DFT results

According to WC, Li₅NaTe₂F₂ in I4/mmm has a cell volume per atom of 16 Å^3/atom.
According to PBEsol, Au₂InSb in Pmmn has a cell volume per atom of 22 Å^3/atom.